optB88-vdW run on CaNbB4, (11-20) surface slab, ca. 8 Å thick, outermost calcium exchanged for barium finished: work function Φ = 2.73 eV
DFT-r2SCAN run on Hf2CoAu [P21/m], (010) surface, 4.2 Å thick finished: work function Φ = 4.18 eV